Simulation summary

zinc-blende SiGe (#216)
functional: DFT (PBE)
remark: doubtful: it includes the strain energy of another functional's geometry
ΔH_mix from the Fd-3m end members Si and Ge: 24.82 meV/atom